Relaxed structures from a DFT study of interstitial H near the interface of ZrO2/SiO2 on Si(001)

They can include metastable forms and reference structures, such as a clean host or a free molecule. Learned potentials proposed many of the starting structures, and made any amorphous part.

A periodic cell (H5O130Si122Zr33, charge -1), relaxed in r2SCAN:
290
Lattice="10.8885 0 0 0 10.8885 0 1.0815 -0.3679 38.1182" pbc="T T T"
O 2.865 2.711 0.228
Si 4.042 3.841 0.33
O 8.347 8.127 0.268
Si 9.507 9.267 0.309
Si 1.598 1.709 0.44
Si 2.03 7.022 0.391
Si 7.233 6.978 0.543
Si 4.122 9.377 0.454
Si 7.53 1.79 0.583
Si 9.198 3.574 0.639
Si 2.839 0.037 1.648
Si 0.272 8.123 1.577
Si 8.505 0.018 1.744
Si 5.693 2.765 1.683
Si 3.042 5.448 1.76
Si 8.325 5.375 1.84
Si 5.651 8.188 1.784
Si 0.114 2.748 1.884
Si 4.288 1.363 3.007
Si 9.805 6.781 3.036
Si 1.549 9.512 3.035
Si 1.571 4.143 3.104
Si 7.053 9.569 3.08
Si 9.795 1.289 3.232
Si 6.939 4.089 3.193
Si 4.354 6.794 3.164
Si 5.642 0.015 4.42
Si 2.941 2.724 4.407
Si 2.927 8.176 4.427
Si 8.418 8.156 4.402
Si 8.359 2.696 4.48
Si 0.227 5.472 4.48
Si 0.267 10.821 4.524
Si 5.655 5.453 4.568
Si 1.617 1.357 5.821
Si 6.99 1.351 5.821
Si 4.259 4.067 5.837
Si 9.743 4.079 5.816
Si 1.579 6.831 5.821
Si 7.068 6.824 5.837
Si 4.298 9.53 5.802
Si 9.745 9.486 5.832
Si 2.958 0.003 7.197
Si 8.369 -0.018 7.152
Si 0.222 2.711 7.169
Si 5.642 2.716 7.176
Si 8.399 5.436 7.201
Si 2.918 5.456 7.174
Si 0.213 8.144 7.201
Si 5.671 8.175 7.176
Si 9.722 1.346 8.516
Si 1.567 4.099 8.531
Si 7.003 4.069 8.537
Si 4.301 6.793 8.532
Si 1.575 9.514 8.538
Si 7.034 9.532 8.544
Si 4.318 1.366 8.563
Si 9.749 6.794 8.577
Si 5.696 0.009 9.908
Si 11.059 -0.037 9.872
Si 8.349 2.691 9.892
Si 2.957 2.768 9.879
Si 5.651 5.429 9.905
Si 11.099 5.425 9.925
Si 2.953 8.163 9.897
Si 8.37 8.161 9.92
Si 1.562 1.365 11.119
Si 9.683 4.068 11.24
Si 4.354 9.521 11.238
Si 7.026 1.343 11.329
Si 4.318 4.087 11.317
Si 1.585 6.803 11.259
Si 6.991 6.799 11.268
Si 9.706 9.52 11.311
Si 2.967 0.07 12.446
Si 11.057 2.638 12.48
Si 8.336 5.441 12.624
Si 2.961 5.495 12.649
Si 11.107 8.153 12.622
Si 8.326 -0.056 12.741
Si 5.676 2.71 12.706
Si 5.677 8.165 12.673
Si 1.524 4.024 13.759
Si 1.666 9.59 13.786
Si 4.275 1.294 13.982
Si 9.777 1.308 13.976
Si 9.729 6.797 13.981
Si 7.007 4.103 14.082
Si 4.249 6.902 14.088
Si 6.994 9.465 14.2
Si 2.615 2.498 15.117
Si 10.934 5.166 15.125
Si 0.549 0.161 15.206
Si 8.719 2.948 15.245
Si 3.269 8.751 15.266
Si 5.086 10.38 15.291
Si 5.836 5.748 15.363
Si 8.231 7.829 15.505
O 1.56 1.366 15.652
O 9.841 4.064 15.722
O 7.05 6.747 15.81
H 0.84 5.795 16.202
O 3.036 3.313 16.455
O 8.164 2.175 16.571
O 11.184 10.216 16.596
H 5.364 -0.078 16.692
O 2.47 8.616 16.722
O 5.08 5.405 16.763
O 8.899 8.096 16.984
Si 1.268 9.334 17.577
O 6.462 3.565 17.916
Si 2.563 3.368 18.007
O 10.003 5.905 18.009
Si 7.838 2.721 18.066
O 1.043 3.975 18.111
Si 5.287 4.648 18.172
Si 9.761 7.494 18.237
O 11.207 8.223 18.264
O 9.207 3.47 18.543
O 2.633 1.884 18.611
O 3.804 4.193 18.678
Si 10.48 4.499 18.691
O 1.96 10.242 18.715
O 7.409 1.52 19.027
O 5.907 5.582 19.336
Si 2.043 0.733 19.57
O 8.967 7.736 19.65
O 11.427 1.22 19.947
O 6.603 10.095 20.019
Si 7.495 0.547 20.308
O 10.713 4.767 20.253
O 9.089 0.239 20.465
O 2.927 0.548 20.899
Si 6.358 5.203 20.854
Si 10.347 1.006 21.111
O 7.806 4.544 21.088
Si 9.168 8.002 21.25
Zr 5.935 8.82 21.375
O 5.276 4.152 21.485
O 6.345 6.667 21.56
O 10.374 8.943 21.563
O 7.055 1.207 21.704
O 3.237 5.739 21.731
O 9.993 2.406 21.905
Zr 9.694 4.459 21.876
O 4.081 8.219 21.9
O 9.292 6.6 22.106
O 7.839 8.609 22.067
O 2.852 3.127 22.197
O 1.496 7.632 22.234
Si 3.886 4.351 22.256
O 10.97 0.258 22.409
Si 2.979 7.163 22.443
O 5.3 10.312 22.642
Zr 3.144 1.008 22.832
O 11.276 4.804 23.191
Zr 11.528 9.198 23.184
O 2.526 9.927 23.33
Zr 7.561 6.645 23.403
Zr 6.571 0.855 23.618
O 4.878 1.961 23.66
O 1.576 1.797 23.787
O 3.843 4.579 23.91
O 6.442 5.017 23.914
O 8.835 4.87 23.989
Zr 10.402 1.521 24.054
O 8.395 2 24.071
O 3.317 7.198 24.107
O 5.854 7.637 24.099
Zr 1.832 3.819 24.217
Zr 4.381 9.206 24.226
Zr 10.398 6.006 24.828
O 11.43 7.821 24.76
O 8.71 7.462 24.853
O 10.624 10.604 24.855
O 6.2 10.152 24.967
O 3.658 0.304 25.12
Zr 5.008 5.94 25.086
Zr 7.491 3.624 25.152
O 10.961 3.09 25.322
O 1.365 5.461 25.542
O 6.571 1.687 25.619
Zr 4.514 2.198 25.798
O 2.687 3.013 25.964
O 5.552 4.01 26.053
Zr 2.096 7.309 26.133
O 3.69 8.753 26.133
O 6.693 6.253 26.415
O 3.727 6.038 26.621
O 8.569 9.785 26.598
O 9.77 5.999 26.705
Zr 6.751 -0.251 26.877
Zr 8.276 7.598 26.882
Zr 10.473 10.422 26.944
O 1.455 0.797 27.024
O 7.968 3.743 27.048
O 1.248 9.135 26.986
Zr 3 10.463 27.035
O 9.914 1.481 27.17
Zr 0.9 2.751 27.242
O 4.719 0.835 27.381
O 6.504 8.773 27.664
Zr 6.472 4.902 28.036
O 9.952 7.985 28.116
O 1.803 6.836 28.162
O 7.277 1.124 28.292
O 10.372 3.944 28.305
O 2.236 3.744 28.428
Zr 8.882 2.489 28.6
O 4.871 3.675 28.632
Zr 3.334 5.46 28.621
O 8.015 6.201 28.68
Zr 9.957 5.888 28.897
O 5.185 6.385 28.976
O 2.77 9.6 28.978
Zr 11.711 8.545 29.134
O 10.599 10.358 29.06
Zr 5.579 1.789 29.336
Zr 5.788 8.316 29.546
O 11.704 1.93 29.573
O 7.278 3.53 29.576
O 5.346 10.408 29.668
O 3.618 1.415 29.839
Zr 2.367 2.949 30.35
O 11.018 7.018 30.286
O 9.171 1.84 30.475
O 2.763 5.178 30.486
O 7.402 8.268 30.574
Zr 3.551 10.334 30.652
Zr 10.878 0.537 30.806
O 9.652 4.595 30.901
O 4.44 8.478 31.075
O 1.024 9.418 31.066
O 5.854 1.93 31.289
Zr 7.823 3.393 31.593
O 2.03 0.931 31.779
O 1.147 3.663 31.931
O 3.696 3.457 32.039
H 5.988 3.882 32.092
Si 7.757 8.589 32.117
Si 10.649 4.487 32.164
O 7.485 5.33 32.268
Zr 11.228 7.909 32.34
O 9.244 8.095 32.393
O 7.503 10.162 32.383
O 2.488 7.239 32.474
O 9.919 0.281 32.565
Si 5.068 2.726 32.595
Zr 2.635 5.185 32.612
O 11.283 5.848 32.763
O 7.814 1.913 32.93
O 3.33 9.952 32.889
O 6.607 7.806 33.041
Si 8.404 0.421 33.116
O 4.909 6.043 33.093
Si 2.864 0.608 33.175
O 4.303 1.329 33.175
Zr 4.138 8.032 33.18
O 9.849 3.635 33.319
Si 6.551 6.127 33.284
O 5.421 3.389 34.114
O 11.283 8.736 34.163
O 1.968 0.83 34.484
O 2.509 5.221 34.588
O 8.215 0.132 34.723
O 7.225 5.947 34.761
Si 10.019 3.467 34.958
O 3.48 7.626 35.042
O 11.528 2.898 35.346
O 8.822 2.545 35.514
O 9.673 4.939 35.534
O 9.327 7.497 35.486
O 3.477 2.578 35.633
Si 5.103 2.833 35.591
Si 2.503 6.453 35.632
Si 10.83 8.148 35.583
Si 1.973 1.954 35.657
Si 8.537 6.098 35.703
Si 7.81 1.293 35.77
O 6.203 1.615 35.785
O 11.887 6.979 35.95
O 10.876 9.218 36.843
O 5.434 3.822 36.87
O 1.877 1.22 37.117
O 2.916 5.866 37.102
O 7.906 6.016 37.205
O 8.179 0.777 37.259
H 10.784 3.652 37.447
H 5.857 9.584 37.367
O 4.125 7.87 38.104

A periodic cell (H5O130Si122Zr33, charge -1), relaxed in r2SCAN:
290
Lattice="10.8885 0 0 0 10.8885 0 1.0815 -0.3679 38.1182" pbc="T T T"
O 2.867 2.732 0.192
Si 4.044 3.861 0.31
O 8.341 8.147 0.259
Si 9.494 9.293 0.304
Si 1.603 1.729 0.432
Si 2.028 7.054 0.375
Si 4.126 9.403 0.449
Si 7.235 6.988 0.528
Si 7.532 1.829 0.627
Si 9.204 3.602 0.645
Si 2.844 0.062 1.646
Si 0.27 8.153 1.567
Si 5.687 2.803 1.697
Si 3.043 5.475 1.74
Si 8.506 0.039 1.756
Si 8.33 5.403 1.843
Si 5.654 8.205 1.771
Si 0.122 2.77 1.879
Si 4.287 1.39 3.011
Si 9.81 6.81 3.034
Si 1.55 9.537 3.03
Si 1.579 4.168 3.096
Si 7.051 9.586 3.079
Si 9.803 1.312 3.234
Si 6.941 4.123 3.201
Si 4.356 6.815 3.154
Si 5.644 0.037 4.419
Si 2.942 2.75 4.41
Si 2.929 8.198 4.421
Si 8.421 8.179 4.404
Si 0.273 -0.043 4.527
Si 8.363 2.72 4.48
Si 0.232 5.497 4.474
Si 5.655 5.484 4.572
Si 1.62 1.382 5.824
Si 6.994 1.373 5.821
Si 4.263 4.092 5.839
Si 9.747 4.103 5.815
Si 1.583 6.853 5.82
Si 7.071 6.85 5.841
Si 9.748 9.51 5.833
Si 4.299 9.552 5.801
Si 2.962 0.027 7.198
Si 8.372 0.005 7.155
Si 0.225 2.735 7.172
Si 5.646 2.739 7.177
Si 2.92 5.479 7.176
Si 8.402 5.46 7.202
Si 0.216 8.166 7.201
Si 5.673 8.2 7.179
Si 9.726 1.368 8.519
Si 1.57 4.122 8.536
Si 7.008 4.091 8.54
Si 4.304 6.817 8.534
Si 1.578 9.537 8.539
Si 7.037 9.555 8.549
Si 4.322 1.389 8.566
Si 9.752 6.816 8.579
Si 5.7 0.034 9.912
Si 11.063 -0.015 9.875
Si 8.354 2.713 9.896
Si 2.96 2.79 9.885
Si 11.102 5.447 9.93
Si 5.655 5.451 9.907
Si 2.956 8.186 9.899
Si 8.374 8.181 9.925
Si 1.564 1.387 11.125
Si 9.687 4.088 11.246
Si 4.357 9.544 11.24
Si 7.031 1.366 11.334
Si 4.322 4.111 11.322
Si 1.589 6.825 11.262
Si 6.994 6.818 11.274
Si 9.712 9.541 11.316
Si 2.969 0.089 12.452
Si 11.06 2.659 12.489
Si 8.338 5.457 12.632
Si 11.113 8.173 12.629
Si 8.332 -0.034 12.745
Si 5.682 2.734 12.711
Si 2.965 5.52 12.654
Si 5.68 8.19 12.674
Si 1.53 4.045 13.766
Si 1.669 9.609 13.797
Si 4.281 1.315 13.983
Si 9.78 1.328 13.987
Si 9.733 6.814 13.983
Si 7.012 4.118 14.098
Si 4.253 6.93 14.091
Si 7.001 9.486 14.201
Si 2.624 2.519 15.122
Si 10.936 5.183 15.132
Si 0.554 0.182 15.217
Si 8.722 2.958 15.271
Si 3.277 8.781 15.279
Si 5.097 10.405 15.294
Si 5.84 5.775 15.362
Si 8.239 7.85 15.506
O 1.566 1.39 15.65
O 9.845 4.08 15.731
O 7.056 6.769 15.811
H 0.845 5.816 16.204
O 3.05 3.324 16.462
O 8.182 2.178 16.602
O 11.198 10.249 16.614
H 5.377 -0.048 16.692
O 2.489 8.662 16.74
O 5.068 5.44 16.754
O 8.916 8.122 16.978
Si 1.283 9.372 17.6
O 6.466 3.598 17.871
Si 2.572 3.39 18.014
O 10.017 5.933 18.006
Si 7.834 2.752 18.086
O 1.049 3.994 18.101
Si 5.293 4.678 18.16
Si 9.775 7.523 18.236
O 11.222 8.25 18.267
O 2.646 1.913 18.634
O 9.207 3.506 18.551
O 3.812 4.224 18.676
Si 10.49 4.524 18.687
O 1.963 10.278 18.747
O 7.374 1.601 19.093
O 5.934 5.607 19.311
Si 2.054 0.771 19.606
O 8.977 7.77 19.643
O 11.434 1.267 19.963
O 6.589 10.15 20.052
O 10.737 4.793 20.246
Si 7.481 0.601 20.358
O 9.083 0.3 20.46
Si 6.364 5.249 20.84
O 2.931 0.592 20.939
Si 10.343 1.051 21.116
O 7.812 4.594 21.091
Si 9.178 8.047 21.242
Zr 5.925 8.872 21.408
O 5.262 4.207 21.452
O 6.349 6.724 21.523
O 10.375 9.001 21.547
O 3.212 5.79 21.676
O 7.059 1.212 21.778
O 4.061 8.264 21.789
O 9.985 2.445 21.925
Zr 9.712 4.506 21.869
O 9.316 6.643 22.096
O 7.852 8.64 22.068
O 2.852 3.168 22.199
Si 3.87 4.411 22.219
O 1.495 7.705 22.196
O 10.963 0.299 22.412
Si 2.977 7.223 22.384
O 5.258 10.357 22.698
Zr 3.192 1.072 22.873
O 11.282 4.833 23.201
Zr 11.534 9.244 23.171
Zr 7.569 6.697 23.368
O 2.538 9.984 23.399
Zr 6.517 0.875 23.699
O 4.882 2.015 23.699
O 1.578 1.824 23.796
O 6.436 5.083 23.83
O 3.819 4.676 23.86
Zr 10.394 1.558 24.048
O 8.83 4.882 23.965
O 5.843 7.694 24.038
O 8.369 2.011 24.1
O 3.308 7.269 24.057
Zr 1.863 3.836 24.217
Zr 4.375 9.259 24.278
O 11.413 7.827 24.73
Zr 10.373 6.003 24.84
O 10.616 10.625 24.834
O 8.703 7.459 24.857
Zr 4.998 5.989 25.023
O 6.203 10.128 25.041
Zr 7.464 3.647 25.063
O 3.718 0.352 25.249
O 10.964 3.121 25.316
O 1.333 5.473 25.566
O 6.525 1.69 25.693
O 5.566 4.072 25.919
O 2.703 3.038 25.957
Zr 4.569 2.235 26.137
Zr 2.076 7.327 26.071
O 3.686 8.727 26.156
O 6.682 6.235 26.363
O 3.668 6.012 26.539
O 8.574 9.733 26.628
O 9.731 5.983 26.724
Zr 8.24 7.579 26.89
Zr 10.461 10.429 26.901
O 1.467 0.806 27.019
O 7.998 3.714 26.971
O 1.224 9.124 26.997
Zr 6.708 10.516 26.978
O 9.928 1.491 27.11
Zr 2.987 10.426 27.064
Zr 0.904 2.741 27.205
O 4.769 0.609 27.567
O 6.526 8.662 27.784
Zr 6.435 4.777 27.897
O 4.997 3.204 28.137
O 1.791 6.875 28.149
O 9.916 7.921 28.18
O 7.342 1.048 28.303
O 10.374 3.943 28.341
O 2.283 3.676 28.421
Zr 8.88 2.469 28.535
Zr 3.18 5.474 28.539
O 7.894 6.204 28.671
O 5.084 6.092 28.796
Zr 9.862 5.878 28.92
O 2.765 9.674 29.047
O 10.578 10.353 29.007
Zr 11.656 8.527 29.141
Zr 5.682 1.726 29.427
O 11.707 1.887 29.547
O 7.258 3.441 29.531
Zr 5.973 7.812 29.694
O 5.539 -0.248 30.037
O 3.712 1.508 30.015
O 11.022 6.937 30.285
Zr 2.317 2.916 30.367
O 9.192 1.844 30.46
O 2.864 5.059 30.48
O 7.576 8.527 30.567
Zr 3.727 10.327 30.652
Zr 10.858 0.479 30.773
H 6.365 6.383 30.773
O 9.531 4.643 30.943
O 4.513 8.387 31.004
O 11.722 9.368 31.063
O 5.836 2.547 31.443
Zr 7.908 3.231 31.587
O 1.937 0.877 31.782
O 1.046 3.687 31.859
Si 10.57 4.5 32.163
Si 7.749 8.492 32.156
O 3.498 3.383 32.261
O 7.177 4.868 32.434
O 2.44 7.212 32.404
Zr 11.154 7.888 32.352
O 9.88 0.132 32.518
O 9.177 7.862 32.497
Zr 2.513 5.183 32.617
Si 4.826 2.614 32.717
O 7.457 9.984 32.692
O 11.225 5.822 32.811
O 3.245 9.839 32.825
O 7.796 1.738 32.894
O 6.543 7.632 32.95
Si 2.758 0.472 33.14
O 4.265 1.13 33.087
Zr 4.128 7.947 33.108
Si 8.425 0.29 33.195
O 4.792 5.941 33.177
O 9.798 3.583 33.296
Si 6.438 5.983 33.295
O 5.424 3.316 34.064
O 11.251 8.749 34.16
O 1.957 0.765 34.492
O 2.431 5.226 34.597
O 7.215 5.934 34.745
O 8.356 0.14 34.827
Si 10.006 3.469 34.944
O 3.444 7.632 34.988
O 11.518 2.868 35.303
O 8.79 2.597 35.537
O 9.691 4.962 35.479
O 9.305 7.512 35.499
Si 1.967 1.929 35.629
O 3.491 2.533 35.563
Si 5.114 2.803 35.581
Si 2.474 6.476 35.618
Si 10.803 8.173 35.587
Si 8.53 6.101 35.68
Si 7.837 1.305 35.805
O 6.217 1.593 35.757
O 11.87 7.018 35.972
O 5.436 3.814 36.833
O 10.849 9.255 36.838
O 1.881 1.238 37.106
O 2.919 5.899 37.085
O 7.922 5.998 37.194
O 8.16 0.826 37.309
H 10.768 3.663 37.436
H 5.86 9.615 37.364
O 4.124 7.903 38.09

A periodic cell (H5O130Si122Zr33, charge -1), relaxed in r2SCAN:
290
Lattice="10.8885 0 0 0 10.8885 0 1.0815 -0.3679 38.1182" pbc="T T T"
O 2.871 2.734 0.194
Si 4.05 3.86 0.31
O 8.329 8.121 0.251
Si 9.469 9.281 0.296
Si 1.605 1.738 0.438
Si 2.005 7.042 0.411
Si 4.11 9.383 0.448
Si 7.212 6.974 0.52
Si 7.523 1.801 0.568
Si 9.197 3.581 0.626
Si 2.836 0.054 1.639
Si 0.25 8.153 1.573
Si 8.488 0.03 1.74
Si 5.691 2.781 1.672
Si 8.319 5.384 1.821
Si 3.041 5.462 1.752
Si 5.644 8.195 1.773
Si 0.112 2.763 1.88
Si 4.285 1.379 2.999
Si 9.794 6.796 3.025
Si 1.54 9.533 3.029
Si 1.571 4.156 3.099
Si 7.043 9.577 3.074
Si 9.791 1.298 3.222
Si 6.939 4.101 3.185
Si 4.351 6.805 3.159
Si 5.638 0.028 4.414
Si 2.94 2.737 4.404
Si 2.921 8.19 4.418
Si 8.412 8.167 4.397
Si 8.359 2.707 4.473
Si 0.224 5.49 4.469
Si 0.264 10.837 4.522
Si 5.656 5.465 4.562
Si 1.616 1.371 5.819
Si 6.99 1.362 5.815
Si 4.261 4.08 5.833
Si 9.744 4.092 5.808
Si 1.577 6.844 5.815
Si 7.067 6.836 5.835
Si 4.294 9.543 5.797
Si 9.744 9.497 5.827
Si 8.37 -0.006 7.149
Si 2.959 0.017 7.194
Si 0.224 2.726 7.166
Si 5.645 2.728 7.173
Si 8.401 5.449 7.197
Si 2.918 5.469 7.168
Si 0.213 8.157 7.198
Si 5.671 8.189 7.171
Si 9.726 1.358 8.512
Si 1.571 4.112 8.53
Si 7.008 4.08 8.535
Si 4.303 6.806 8.528
Si 1.578 9.526 8.536
Si 7.036 9.543 8.542
Si 4.322 1.378 8.561
Si 9.753 6.805 8.575
Si 5.701 0.022 9.907
Si 11.064 -0.024 9.869
Si 8.357 2.703 9.89
Si 2.962 2.781 9.879
Si 5.656 5.442 9.901
Si 11.104 5.438 9.925
Si 2.958 8.176 9.894
Si 8.375 8.172 9.919
Si 1.568 1.376 11.119
Si 9.692 4.077 11.241
Si 4.36 9.532 11.237
Si 7.035 1.356 11.329
Si 4.326 4.101 11.317
Si 1.593 6.815 11.258
Si 6.997 6.808 11.268
Si 9.714 9.532 11.31
Si 2.973 0.079 12.447
Si 11.068 2.65 12.485
Si 8.343 5.449 12.625
Si 2.972 5.511 12.65
Si 11.117 8.166 12.623
Si 8.337 -0.043 12.74
Si 5.686 2.725 12.705
Si 5.687 8.178 12.672
Si 1.54 4.035 13.762
Si 1.675 9.6 13.793
Si 4.287 1.305 13.977
Si 9.79 1.317 13.981
Si 9.74 6.805 13.976
Si 7.018 4.11 14.09
Si 4.261 6.917 14.09
Si 7.01 9.475 14.198
Si 2.635 2.51 15.121
Si 10.947 5.176 15.124
Si 0.563 0.173 15.217
Si 8.733 2.953 15.257
Si 3.286 8.769 15.272
Si 5.104 10.395 15.287
Si 5.849 5.763 15.364
Si 8.25 7.84 15.504
O 1.573 1.383 15.646
O 9.854 4.074 15.72
O 7.066 6.76 15.807
H 0.855 5.81 16.196
O 3.067 3.309 16.462
O 8.195 2.174 16.586
O 11.213 10.242 16.616
H 5.381 -0.057 16.686
O 2.501 8.65 16.734
O 5.089 5.426 16.761
O 8.93 8.107 16.976
Si 1.3 9.361 17.598
O 6.489 3.587 17.882
Si 2.592 3.373 18.015
O 10.036 5.92 18.003
Si 7.859 2.74 18.076
O 1.07 3.982 18.101
Si 5.314 4.664 18.168
Si 9.793 7.509 18.234
O 11.238 8.238 18.262
O 9.232 3.491 18.544
O 2.663 1.896 18.635
O 3.833 4.205 18.678
Si 10.511 4.512 18.687
O 1.988 10.261 18.745
O 7.409 1.568 19.061
O 5.948 5.592 19.323
Si 2.08 0.751 19.61
O 8.999 7.755 19.643
O 0.574 1.24 19.977
O 6.621 10.125 20.031
O 10.757 4.784 20.245
Si 7.514 0.578 20.332
O 9.113 0.275 20.452
Si 6.395 5.238 20.849
O 2.963 0.572 20.939
Si 10.365 1.028 21.125
O 7.846 4.584 21.091
Si 9.216 8.034 21.24
Zr 5.962 8.859 21.396
O 5.306 4.191 21.476
O 6.383 6.718 21.524
O 10.427 8.974 21.535
O 7.086 1.206 21.742
O 3.259 5.764 21.694
O 10.016 2.432 21.918
Zr 9.742 4.485 21.873
O 4.106 8.246 21.883
O 9.35 6.635 22.104
O 7.887 8.641 22.06
O 2.9 3.14 22.216
Si 3.913 4.386 22.245
O 1.529 7.662 22.224
O 10.959 0.272 22.43
Si 3.01 7.182 22.424
O 5.283 10.361 22.659
Zr 3.234 1.047 22.877
O 11.319 4.79 23.206
Zr 0.677 9.22 23.182
Zr 7.603 6.702 23.378
O 2.555 9.961 23.376
Zr 6.564 0.868 23.662
O 4.941 2.015 23.709
O 1.609 1.79 23.789
O 6.476 5.101 23.84
O 3.854 4.645 23.886
O 8.871 4.886 23.97
Zr 10.431 1.539 24.07
O 8.404 2.018 24.074
O 3.346 7.214 24.091
O 5.882 7.678 24.066
Zr 1.896 3.798 24.243
Zr 4.406 9.227 24.237
Zr 10.445 6.009 24.816
O 11.471 7.818 24.752
O 8.744 7.457 24.866
O 10.639 10.602 24.851
Zr 7.51 3.653 25.047
O 6.25 10.124 24.972
Zr 5.016 5.98 25.054
O 3.751 0.323 25.184
O 11.011 3.079 25.35
O 1.406 5.454 25.545
O 6.608 1.653 25.697
O 5.618 4.08 25.874
O 2.743 2.992 25.979
Zr 4.623 2.235 26.08
Zr 2.129 7.276 26.146
O 3.717 8.708 26.125
O 6.703 6.264 26.41
O 8.592 9.728 26.619
O 3.775 6.016 26.674
O 9.82 5.992 26.699
Zr 8.304 7.573 26.889
Zr 10.494 10.39 26.913
Zr 6.763 10.606 26.891
O 1.479 0.768 27
O 8.005 3.734 26.97
O 1.263 9.1 26.991
Zr 3.026 10.419 27.004
O 9.929 1.449 27.137
Zr 0.96 2.717 27.268
O 4.79 0.584 27.51
O 6.499 8.75 27.735
Zr 6.477 4.831 27.91
O 5.165 3.083 27.978
O 9.954 7.96 28.138
O 1.78 6.828 28.184
O 10.392 3.91 28.331
O 7.333 1.011 28.381
O 2.284 3.796 28.407
Zr 8.863 2.474 28.5
O 8.036 6.101 28.632
Zr 3.298 5.498 28.748
Zr 9.978 5.869 28.882
O 5.23 6.248 29.018
O 2.836 9.562 28.972
O 10.632 10.349 29.043
Zr 0.837 8.529 29.133
Zr 5.622 1.719 29.404
O 0.964 1.886 29.49
O 7.251 3.444 29.539
Zr 5.776 8.249 29.578
H 4.148 3.886 29.842
O 5.415 10.4 29.915
O 3.707 1.402 30.016
O 10.974 7.046 30.312
O 9.28 1.903 30.425
Zr 2.437 3.028 30.359
O 2.512 5.337 30.572
O 7.394 8.155 30.587
Zr 10.933 0.554 30.734
Zr 3.533 10.28 30.679
O 9.579 4.653 30.925
O 1.075 9.405 31.047
O 4.39 8.381 31.092
O 5.877 2.464 31.458
Zr 7.93 3.271 31.54
O 1.977 0.899 31.814
O 1.078 3.647 31.909
Si 7.72 8.43 32.147
O 3.587 3.502 32.208
Si 10.612 4.503 32.151
O 7.079 4.968 32.258
Zr 11.185 7.934 32.324
O 9.908 0.077 32.442
O 9.182 7.903 32.452
O 7.465 9.99 32.481
O 2.398 7.284 32.569
Si 4.862 2.664 32.708
Zr 2.504 5.23 32.659
O 7.882 1.746 32.816
O 11.229 5.852 32.787
O 3.279 9.898 32.921
O 6.533 7.624 32.999
Si 8.44 0.265 33.089
Si 2.776 0.53 33.19
O 4.25 1.233 33.168
O 4.753 5.974 33.194
Zr 4.094 7.998 33.219
O 9.787 3.639 33.292
Si 6.399 5.964 33.301
O 5.461 3.376 34.059
O 11.203 8.762 34.159
O 1.941 0.8 34.522
O 2.392 5.234 34.649
O 8.282 0.092 34.721
O 7.224 5.836 34.71
Si 10.007 3.468 34.931
O 3.441 7.628 35.093
O 11.523 2.902 35.302
O 8.813 2.536 35.472
O 9.67 4.933 35.527
O 9.267 7.489 35.474
Si 1.973 1.974 35.642
O 3.5 2.574 35.562
Si 5.129 2.824 35.567
Si 10.758 8.175 35.578
Si 7.833 1.266 35.735
O 6.219 1.598 35.713
Si 8.509 6.072 35.68
Si 2.432 6.475 35.671
O 11.831 7.038 35.993
O 5.456 3.812 36.834
O 10.789 9.261 36.828
O 1.882 1.276 37.113
O 2.852 5.877 37.136
O 8.167 0.789 37.243
O 7.871 6.007 37.182
H 10.783 3.648 37.428
H 5.84 9.584 37.354
O 4.11 7.876 38.105
